DFT results

compound, system, functional, remark, quadrupole coupling C_Q of ⁶⁷Zn [MHz], field-gradient asymmetry η
amorphous InGaZnO4, "Zn atom (neighbours O at 1.89, 2.06, 2.07, 2.07 and 2.31 Å; nearest metal In at 2.98 Å; 3.09 Å from the defect) at interstitial H (charge +1; as a hydroxyl; nearest metals Zn at 2.3 Å, In at 2.5 Å, Zn at 2.6 Å, Ga at 2.6 Å and Zn at 2.8 Å)", r²SCAN, such values missed their lab check; a learned potential made the glass, -16.9, 0.34